Simulation summary

RPBE predicts that molybdenum on the Ru sublattice at the Σ3 (111)[1-10] symmetric tilt grain boundary in RuAl with the CsCl structure (1.62 at/nm² of solute) (remark: not checked against measurements) has a minimum E_seg with respect to an equivalent bulk RuAl site (negative if bound) of -0.75 eV.